First-principles data

Crystal & Space group & Case & Method & Remark & Result \\
\hline
orthorhombic AgAl$_4$Co$_2$Ni & Pmmm & -0.5% uniaxial strain along [100] & PBE & - & near-Fermi-level density of states (DOS, window half-width ≈ 0.2 eV) 0.391 states/eV per atom; spin polarization around the Fermi energy 2.43 %; maximum site-projected spin moment 0.596 Bohr magnetons \\
zinc-blende GeSn & - & - & LAK & doubtful & near-Fermi-level density of states (DOS, window half-width ≈ 0.2 eV) 0.011 states/eV per atom; ΔE (vs. I$\bar{4}$m2 phase) -400.0 meV/atom \\